According to DFT (PBEsol), a CuInP2S6-type monolayer of CuGaP2Se6 in its polar form (the polar form is taken with its dipole pointing up, in an applied vertical field D/ε0, positive upward, atoms held fixed) (remark: not checked against measurements) has a calculated band gap at 2 V/nm of 0.922 eV.